Calculated properties

compound & space group & case & functional & remark & result & experimental value \\
\hline
tantalum arsenide & No. 63 & - & r²SCAN+SOC & - & average volume per atom 17 Å³ per atom & - \\
CrBrI2 & Cmcm & - & rev-vdW-DF2+U & not the ground state & net spin moment 0.8 Bohr magnetons per atom & - \\
AlV$_{2}$ & No. 139 & - & DFT (PBEsol) & - & average volume per atom 14 Å³ per atom & - \\
CoGdPbSi$_{2}$ & No. 5 & - & DFT (PBEsol) & - & net spin moment 1.4 Bohr magnetons per atom & - \\
CuPbSc & No. 186 & - & DFT (PBEsol) & - & near-Fermi-level density of states (DOS, window half-width ≈ 0.2 eV) 0.213 states/eV per atom; modulus of rigidity (Hill average) 51.25 GPa; VRH-averaged elastic modulus E 128.2 GPa; elastic stiffness coefficient c$_{11}$ 165.2 GPa; elastic stiffness coefficient c$_{12}$ 73.84 GPa; elastic stiffness coefficient c$_{13}$ 46.77 GPa & - \\
monoclinic ferrocene (C$_{10}$H$_{10}$Fe) & - & at a pressure of 3 GPa & PET-OMAD-S+D3(BJ) (machine-learned potential) & - & average volume per atom 7 Å³ per atom & - \\
Cd2Zn2TeS3 & Cm & - & r2SCAN meta-GGA & - & average volume per atom 25 Å³ per atom & - \\
CrHfMo$_{2}$N$_{4}$ & No. 156 & - & MACE-MPA-0 (machine-learned potential) & - & modulus of rigidity (Hill average) 135.2 GPa; VRH-averaged elastic modulus E 353.3 GPa; elastic stiffness coefficient c$_{11}$ 439.6 GPa; elastic stiffness coefficient c$_{12}$ 179.1 GPa; elastic stiffness coefficient c$_{13}$ 238.2 GPa; elastic stiffness coefficient c$_{33}$ 592.9 GPa & - \\
Co$_{8}$Ga & No. 139 & - & GAM & - & net spin moment 1.5 Bohr magnetons per atom & - \\
GeSb4S7 & P-3m1 & +0.75% biaxial strain in the (0001) plane & HSE06 hybrid DFT & - & CBM effective mass 0.22 m_e & - \\
Al$_{4}$Ni$_{5}$W & No. 123 & in the unit cell of WIr$_{5}$Al$_{4}$ & HSEsol & - & computed band gap E$_{g}$ 0.0 eV & - \\
Co$_{4}$CuNb$_{2}$W & No. 47 & - & DFT (PBEsol) & - & near-Fermi-level density of states (DOS, window half-width ≈ 0.2 eV) 0.856 states/eV per atom & - \\
silicon ditelluride & No. 140 & at a pressure of 1.5 GPa & r2SCAN meta-GGA & - & a-axis lattice constant 6.570 angstrom; lattice parameter c 7.213 angstrom; ρ 6.044 g cm⁻³; average nearest-neighbor distance 2.918 angstrom; minimum distance from Si to its nearest neighbors 3.076 angstrom; d$_{max}$ from Si to its first coordination shell 3.076 angstrom & SiTe2 (CdI2 type, P-3m1) at ambient pressure: density = 4.39 g/cm³ (pycnometry) \\
K5HBr4 & R-3m & - & DFT (PBEsol) & - & hole conductivity effective mass (directional harmonic mean) 5.507 m_e & - \\
Mg$_{2}$Ni & No. 225 & - & r2SCAN meta-GGA & - & near-Fermi-level density of states (DOS, window half-width ≈ 0.2 eV) 0.373 states/eV per atom; average electron speed at the Fermi level 7.922 10⁵ m/s; relative energy vs. the P6222 polymorph 254.4 meV per atom & - \\
C$_{10}$H$_{12}$N$_{2}$ & No. 9 & at a pressure of 2 GPa & GLLB-SC & - & computed minimum direct band gap 4.432 eV & - \\